Calculated properties

amorphous HfO2 film surface with an areal OH density of 6.7/nm², reaction Hf(NMe2)4 → HfC8H24N4(H)* (in which the surface's O-H bond parts, with what it took from the surface in brackets; Hf(NMe2)4 = tetrakis(dimethylamido)hafnium) at a full inhibitor layer of imidazole (bound by imidazole + OH* → C3H3N2* + H2O; 3.3 per nm²), less one molecule per cell,, 1.19 nm² cell, gas at 10 Pa by transition-state theory on optB88-vdW//r²SCAN+rVV10 (remark: not checked against measurements; from a constrained structure, not a true saddle; one patch of a glass that a learned potential made; the product can fall back, so it assumes a further step that takes 1 s; with estimated vibrations) -> base-10 logarithm of the per-site net rate in s⁻¹ at 150 °C, assuming no competing reactions 3.3, base-10 logarithm of the per-site net rate in s⁻¹ at 250 °C, assuming no competing reactions 0.3, base-10 logarithm of the per-site net rate in s⁻¹ at 350 °C, assuming no competing reactions -3.1